| Formula | Symmetry | Method | Heat of formation [eV/atom] | experimental value |
|---|---|---|---|---|
| Nb$_{4}$TcRu$_{3}$ | Im$\bar{3}$m | DFT (PBE) | -0.22 | - |
| Li$_{4}$ZrO$_{4}$ | P$\bar{4}$3m | r²SCANh | -2.58 | Li4ZrO4 (phase not stated): formation enthalpy = -567 kcal/mol (single crystal, 298 K) |
| Mn$_{5}$Ga$_{2}$Sn | Imm2 | r²SCAN+rVV10 | -0.12 | - |
| LaWN$_{3}$ | Pnma | r2SCAN meta-GGA | -1.18 | - |
| B$_{3}$Se$_{2}$S$_{3}$I$_{4}$ | P2/m | r²SCAN+rVV10 | -0.21 | - |
| PbTcO$_{3}$ | Imma | r2SCAN meta-GGA | -1.50 | - |
| Tl$_{2}$Se | Cmc2$_{1}$ | r²SCAN+rVV10 | -0.41 | Tl2Se (phase not stated): formation enthalpy = -94.1 kJ/mol, or -0.325 eV/atom (298.15 K) |
| Mn11SiO24 | P2 | r²SCAN+U | -1.91 | - |
| CuRe2O8 | C2/m | r²SCAN+rVV10 | -1.54 | - |
| BaHf(BO3)2 | R-3 | r2SCAN meta-GGA | -3.21 | - |
| K$_{2}$OsBr$_{6}$ | C2/m | r2SCAN meta-GGA | -1.06 | - |
| KZrF$_{5}$ | P4/mmm | HSE06 hybrid DFT | -3.66 | - |